Calculations on Sc/P co-doped tetragonal HfO2 (P42/nmc) with 3.12% Sc and 3.12% P on the cation sites (σ = 0, single SQS configuration, Hf30ScPO64) with r2SCAN+rVV10 yield an effective coordination number (ECN) of Sc of 6.5, an average length of bonds to Sc of 2.167 Å, an effective coordination number (ECN) of Hf of 6.5, an average length of bonds to Hf of 2.128 Å, an effective coordination number (ECN) of P of 4.0 and an average length of bonds to P of 1.563 Å.